{"formula": "diamond cubic Si", "sg": "Fd-3m", "case": "Sb on Si's site next to Te on Si's site, charge 0, spin 1/2, about C3v symmetry, nucleus: Te with 3 Si at 2.56 to 2.57 Å and 1 Sb at 3.25 Å, part of the defect, 2.56 Å from the atom with the most spin", "xc": "hybrid DFT (HSE06)", "remark": "the cell is far too small for this state", "N↑ − N↓ in the atom's Voronoi cell [electrons]": 0.026, "s-projected spin magnetization within the atom's PAW sphere [electrons]": 0.026, "p contribution to the site's PAW-sphere spin magnetisation [electrons]": -0.004, "integrated d spin density inside the atomic PAW sphere [electrons]": 0.005}
{"formula": "bixbyite Y₂O₃", "case": "Y-site Ca neighboring Y-site Zr, charge -1, spin 1/2, on the Y site with 6 O at a mean 2.28 Å and the Y site with 6 O at a mean 2.28 Å, about C1 symmetry, nucleus: Y with 6 O at 2.24 to 2.37 Å, 3.81 Å from the atom with the most spin", "xc": "hybrid DFT (HSE06)", "N↑ − N↓ in the atom's Voronoi cell [electrons]": 0.112, "s-projected spin magnetization within the atom's PAW sphere [electrons]": 0.003, "p contribution to the site's PAW-sphere spin magnetisation [electrons]": 0.016, "integrated d spin density inside the atomic PAW sphere [electrons]": 0.056, "f-projected spin magnetization within the atom's PAW sphere [electrons]": 0.004}